Calculated properties

When C$_{40}$Si$_{39}$Ti [Pmm2] is calculated with hybrid DFT (HSE06), the heat of formation is -0.26 eV atom⁻¹.
We ran DFT (r2SCAN) on ordered Cd$_{0.5}$Zn$_{0.5}$S$_{2}$ [P$\bar{4}$] and found that its heat of formation is -0.43 eV atom⁻¹.
We ran r2SCAN+U on NiO$_{6}$Pd$_{3}$ [R3] and found that its heat of formation is -0.66 eV atom⁻¹.
When HfRhSi [P$\bar{6}$2m] is calculated with DFT-PBEsol, the heat of formation is -1.09 eV atom⁻¹.